Calculated properties

[r2SCAN+rVV10] GaAs(100) 2×2 reconstruction with one H per surface As dimer, etch step *AsH + HI(g) → I (on 2 Ga) + *AsH-H (HI splitting its H-I bond), 1.28 nm^2 surface supercell: As-H distance at the transition state (a bond that the reaction forms) = 1.72 Å, I-H distance at the transition state (a bond that the reaction breaks) = 2.00 Å, lower bound on the transition state's imaginary frequency = 150 cm-1